Calculated properties

According to GGA-PBEsol, La4Cd2Zn2SbP3O4 (Fmm2) has a mixing energy relative to La2CdZnSb2O2 and La2CdZnP2O2 in the P-4m2 structure of 13.38 meV per atom.